rhombohedral MnSrO3 (R-3m, #166)
functional: r2SCAN+U
remark: the magnetic order is undecided
net magnetic moment μ: 0.00 Bohr magnetons per atom

LiMgZnVO4 (P41)
functional: r2SCAN+U
heat of formation: -2.38 eV atom⁻¹

cubic InPd2Tm (Fm-3m, #225)
functional: PBE
V/N: 19.2 Å3/atom

wurtzite CdS (P63mc)
functional: r2SCANh
theoretical E_g (direct): 2.22 eV
mass density: 4.74 g/cc
measured: band gap = 2.4 eV (295 K), density = 4.82 g/cm³ (hexagonal, 298 K)

triclinic AuFeF6 (P-1, #2)
functional: r2SCAN+U
net magnetic moment μ: 0.00 Bohr magnetons per atom

Al3Cr2O5(OH)5 (Cm)
functional: PBE
mass density: 3.46 g/cc
energy above the convex hull of competing phases: 13 meV per atom
cohesive energy E_c: 5.06 eV atom⁻¹

cubic Zn15Ni8Y6 (Fm-3m, #225)
functional: r2SCAN
heat of formation: -0.37 eV atom⁻¹

orthorhombic AgNO2 (Imm2, #44)
functional: optB86b-vdW
heat of formation: -0.20 eV atom⁻¹
measured: formation enthalpy = -44.4 kJ/mol (298.15 K)